crystal, symmetry, case, theory, ΔE vs. the undeformed cell [meV atom⁻¹], uniaxial stress (tension positive) [GPa]
RhCo2, No. 12, "-3% uniaxial strain along [010], other dimensions held", PET-OMat-S (machine-learned potential), 8.569, -8.038